First-principles data

intermetallic Zr6AgAu [I4/mmm, No. 139] was studied in r²SCAN, where its plasma frequency equals 3.14 eV, its rms Fermi velocity equals 3.57 ×10⁵ m/s, its resistivity times mean free path equals 19.8 ×10⁻¹⁶ Ω m², its lowest plasma frequency equals 2.80 eV, its highest plasma frequency equals 3.30 eV and its resistivity times mean free path along best axis equals 17.4 ×10⁻¹⁶ Ω m².